DFT results

| compound | space group | theory | volume [Å³ per atom] |
|---|---|---|---|
| Sm4Cr5Fe3 | P63/mmc | DFT (PBE) | 17.6 |